With r2SCAN+U, we obtain for CeCl6K2Tl [P2_1/c] an absolute local spin moment on Ce including SOC of 0.98 Bohr magnetons and a total spin moment M_spin with spin–orbit coupling (SOC) of 0.99 μB per formula unit.
Calculations on C6H4N2S4 [P2_1/c] with r2SCAN+rVV10 yield a ⟨q_Bader⟩(C) of 0.01 e, a ⟨q_Bader⟩(H) of 0.14 e, a ⟨q_Bader⟩(N) of -0.83 e and a ⟨q_Bader⟩(S) of 0.26 e.
With r2SCAN, we obtain for Ba2NO3U [Immm] a nearest-neighbour U–N distance of 2.16 Å, a nearest-neighbour U–O distance of 2.19 Å and a nearest-neighbour Ba–O distance of 2.60 Å.
With r2SCAN, we obtain for In2RhZn [P6_3/mmc] a L* of 77, a CIE 1976 a* coordinate of -3, a colour coordinate b* of 3 and a metric chroma C*_ab of 4.